Ti3O5 (space group C2/m), (010) surface plane, terminated by Ti3O5 over Ti3O5 by r²SCAN+U -> surface formation energy 1.06 J/m^2
HgRbSbSe3 (space group P2_1/c), (010) surface plane, terminated by a half-occupied layer of Sb over 2 Se by r²SCAN+rVV10 -> surface formation energy 0.48 J/m^2
Zn2RuSc3 (space group P4/mmm), (100) surface plane, terminated by a half-occupied layer of Sc over RuZn2 by DFT-r2SCAN -> surface formation energy 1.84 J/m^2
perovskite ZrBaS3, (100) surface plane, terminated by 2 S over Ba by r²SCAN+rVV10 -> surface formation energy 0.75 J/m^2
Na3BS3 (space group C2/c), (11-1) surface plane, terminated by S over Na by DFT-r2SCAN -> surface formation energy 0.26 J/m^2
ScCo6Al5 (space group Cmmm), (001) surface, ending in half a plane of ScAl2 over 3 Co by DFT-r2SCAN -> surface formation energy 2.75 J/m^2
Mo2VO6 (space group P4_2/mnm), (100) surface plane, terminated by 3 O over VMo2 by DFT-r2SCAN -> surface formation energy 1.13 J/m^2
Fe5CaO7 (space group Cmcm), (130) surface plane, terminated by CaO (out of CaO3) over 2 O, 2 Fe, 2 O (out of CaO3), 2 Fe, 2 O, 2 Fe, 2 O, 2 Fe, CaO3, 2 Fe, 2 O, 2 O, 2 Fe, CaO3 and 2 Fe by r²SCAN+U -> surface formation energy 0.85 J/m^2
Sc2S3 (space group R-3), (11-26) surface, ending in 2 S over ScS by DFT-r2SCAN -> surface formation energy 0.63 J/m^2
CuBaSeF (space group P4/nmm), (100) surface plane, terminated by CuBaSeF over CuBaSeF by DFT-r2SCAN -> surface formation energy 0.49 J/m^2
YAl2Si2 (space group P-3m1), (10-11) surface, ending in Al over Si by DFT-r2SCAN -> surface formation energy 0.86 J/m^2
BaIr2O6 (space group P-31m), (10-11) surface, ending in 2 O over Ir by DFT-r2SCAN -> surface formation energy 0.79 J/m^2
Ir4Ca3Si4 (space group I-43m), (110) surface plane, terminated by a half-occupied layer of Ca over Si by DFT-r2SCAN -> surface formation energy 1.63 J/m^2
Ca3IrC3N3 (space group P6_3/m), (11-20) surface plane, terminated by N (out of CN) over Ca (out of CaC), N, C (out of CaC), Ca, C (out of CN) and CaN by DFT-r2SCAN -> surface formation energy 0.70 J/m^2
AlBa2SbO6 (space group Fm-3m), (111) surface plane, terminated by a half-occupied layer of Al over BaO3 by DFT-r2SCAN -> surface formation energy 1.38 J/m^2
C7H7LaN2O8 (space group P-1), (01-1) surface plane, terminated by O over H (out of HN), CH, O (out of HO), a half-occupied layer of C, CO, H (out of HO), N (out of HN), N and C by r²SCAN+rVV10 -> surface formation energy 0.46 J/m^2
LaCu2Ge2 (space group I4/mmm), (001) surface, ending in half a plane of La over Ge by DFT-r2SCAN -> surface formation energy 1.44 J/m^2
Ba2TeSe (space group R-3m), (21-34) surface, ending in Ba2TeSe over Ba2TeSe by r²SCAN+rVV10 -> surface formation energy 0.59 J/m^2
V3InO9 (space group C2/c), (100) surface plane, terminated by a half-occupied layer of In over O by DFT-r2SCAN -> surface formation energy 0.74 J/m^2
Sn2Pt2Ba (space group P2_1/m), (100) surface plane, terminated by Sn over Pt by DFT-r2SCAN -> surface formation energy 0.78 J/m^2
SnMg7 (space group I4/mmm), (101) surface plane, terminated by a half-occupied layer of Sn over Mg by DFT-r2SCAN -> surface formation energy 0.81 J/m^2
PdNa2O3 (space group C2/m), (10-1) surface plane, terminated by O over Na2PdO by DFT-r2SCAN -> surface formation energy 1.03 J/m^2
Ti2Ba3O7 (space group I4/mmm), (001) surface plane, terminated by BaO over TiO2 by DFT-r2SCAN -> surface formation energy 0.40 J/m^2
Ba2CoO4 (space group Pnma), (100) surface, ending in O (out of BaO) over Ba (out of BaO) and Ba by r²SCAN+U -> surface formation energy 0.81 J/m^2
Mo2N (space group Pmmn), (011) surface plane, terminated by Mo over MoN by DFT-r2SCAN -> surface formation energy 3.28 J/m^2
GaTaCo2 (space group Fm-3m), (100) surface plane, terminated by a half-occupied layer of Co over TaGa by DFT-r2SCAN -> surface formation energy 3.06 J/m^2
Ga4Sr2Ba (space group Immm), (013) surface plane, terminated by Sr over Ga by DFT-r2SCAN -> surface formation energy 0.63 J/m^2
IrZrSi (space group Pnma), (001) surface plane, terminated by Zr over Si by DFT-r2SCAN -> surface formation energy 2.60 J/m^2
beta-ZnP2 (space group P2_1/c), (110) surface plane, terminated by 2 Zn over ZnP by DFT-r2SCAN -> surface formation energy 0.62 J/m^2
Ga3Ti2 (space group P4/m), (121) surface plane, terminated by Ga3Ti2 over Ga3Ti2 by DFT-r2SCAN -> surface formation energy 1.50 J/m^2
Zn3Ce (space group Pnma), (100) surface plane, terminated by Zn over Zn and CeZn by DFT-r2SCAN -> surface formation energy 1.16 J/m^2
Ca2O5S (space group C2/m), (001) surface plane, terminated by O over OS by DFT-r2SCAN -> surface formation energy 0.24 J/m^2